Computed values

At the rev-vdW-DF2 level, outward migration of O at the Si-terminated (021) surface of C49-TiSi2 (axes a < c < b, the most weakly bound atom of an adsorbed layer of 9.8 O atoms/nm² (8 per cell), with the others left on the surface, from its most stable site up to 2.37 Å deep to that on the surface) (remark: not checked against measurements; the real surface would probably be partly covered by its own adatoms; the layer reconstructs the surface, and other reconstructions may be lower; a whole plane shifted sideways, so it may depend on the slab's size; metastable, as a structure with another adatom moved lies over 1 eV lower; the highest saddle may be that of a move along the surface; not the effective barrier, as the route passes a lower minimum that would trap the atom) shows an E_TS − E_IS without zero-point energy of 0.38 eV.